Calculated properties

Compound  Symmetry  Functional  ΔH_mix relative to Ta₂O₅ (C2/m) and Nb₂O₅ (C2/m) [meV atom⁻¹]
monoclinic TaNbO₅  Cm  MACE-MPA-0 (machine-learned potential)  -3.244